Calculations on ordered PtI0.75Br1.25 (P1, triclinic) with r2SCAN+SOC (remark: doubtful: it includes the strain energy of another functional's geometry) yield an energy of mixing from PtI2 and PtBr2 in the P21/c structure of 8.309 meV/atom.